Computed values

PBEsol gives pentalithium gallate in P2/m, #10 a bulk modulus B_0 of 108 GPa.